LuScCCl<sub>2</sub> (P2/m, no. 10)
functional: r2SCAN+D3(BJ)
directionally averaged hole effective mass (harmonic mean): 0.885 m0
maximum zone-centre phonon frequency ω<sub>max</sub> of the modelled cell: 598.4 1/cm
E<sub>mix</sub> (ref. Lu<sub>2</sub>CCl<sub>2</sub> and Sc<sub>2</sub>CCl<sub>2</sub>, both R-3m): 8.798 meV per atom

SnCdS2 (C2)
functional: TM
remark: doubtful: it relaxed to a cell whose proportions differ from the given one's by over 8%
directionally averaged hole effective mass (harmonic mean): 0.439 m0

Sr2WCO6 (P-1)
functional: r²SCAN
remark: doubtful
directionally averaged hole effective mass (harmonic mean): 0.332 m0

KNaZrCl<sub>6</sub> (I-4, no. 82)
functional: MS-PBEl
remark: doubtful: it relaxed to a cell whose proportions differ from the given one's by over 8%
directionally averaged hole effective mass (harmonic mean): 3.853 m0

Sr<sub>2</sub>Y<sub>2</sub>AgAuSe<sub>2</sub>Te<sub>4</sub> (Amm2, no. 38)
functional: PBEsol
directionally averaged hole effective mass (harmonic mean): 0.251 m0
Hill-averaged shear modulus G<sub>H</sub>: 25.62 GPa
aggregate Young's modulus Y (VRH): 65.27 GPa
maximum zone-centre phonon frequency ω<sub>max</sub> of the modelled cell: 171.9 1/cm
E<sub>mix</sub> (ref. SrYAuSeTe<sub>2</sub> and SrYAgSeTe<sub>2</sub>, both Cmcm): -0.445 meV per atom
ν<sub>H</sub>: 0.274

YSi<sub>2</sub>NbO<sub>8</sub> (I-4m2, no. 119)
functional: PBEsol
directionally averaged hole effective mass (harmonic mean): 2.408 m0
Hill-averaged shear modulus G<sub>H</sub>: 94.13 GPa
aggregate Young's modulus Y (VRH): 245.2 GPa
elastic stiffness constant C<sub>11</sub>: 384.9 GPa
elastic stiffness constant C<sub>12</sub>: 59.35 GPa

Na<sub>2</sub>CdSnSe<sub>4</sub> (I-4, no. 82)
functional: LDA
directionally averaged hole effective mass (harmonic mean): 0.447 m0

Ba<sub>3</sub>SiSeS<sub>3</sub>O (R3m, no. 160)
functional: LDA
remark: doubtful
directionally averaged hole effective mass (harmonic mean): 0.814 m0

In<sub>2</sub>SnSi<sub>3</sub>O<sub>11</sub> (P1, no. 1)
functional: r2SCAN+D3(BJ)
remark: doubtful
directionally averaged hole effective mass (harmonic mean): 5.279 m0

LiK<sub>2</sub>BiBr<sub>6</sub> (R3, no. 146)
functional: PBEsol
directionally averaged hole effective mass (harmonic mean): 1.793 m0
Hill-averaged shear modulus G<sub>H</sub>: 5.22 GPa
aggregate Young's modulus Y (VRH): 14.24 GPa
elastic stiffness constant C<sub>11</sub>: 29.46 GPa
elastic stiffness constant C<sub>12</sub>: 18.40 GPa

MgZnC2N4 (R-3m), 1 + 1 superlattice
functional: mBJ
directionally averaged hole effective mass (harmonic mean): 1.425 m0

YBiO<sub>2</sub>I<sub>2</sub> (P4mm, no. 99)
functional: MS2
directionally averaged hole effective mass (harmonic mean): 0.647 m0